Simulation summary

compound & case & method & remark & vibrational frequency in the harmonic approximation [1/cm] & ν̃_harm with H replaced by ²H [1/cm] \\
\hline
OH-terminated α-cristobalite SiO2(101) with 4.9 single Si-OH groups per nm² & band of the O-H stretch of weakly hydrogen-bonded OH bonded to Si (mixed with the O-H stretch of weakly hydrogen-bonded OH bonded to La and Si; one mode per cell) at the reacting site after the step La-O-H* + Hf(NMe2)4 → La-O-Hf(NMe2)3* + HNMe2 (earlier: LaCp3 binds at O-H and loses Cp as CpH, then H2O replaces the grafted group's Cp with OH, releasing CpH (twice)), A_cell = 1.6 nm² & r2SCAN+rVV10 & such values missed their lab check in r2SCAN+rVV10; other bonds also changed, which the equation doesn't show; the product may have lower forms & 3690 & 2687 \\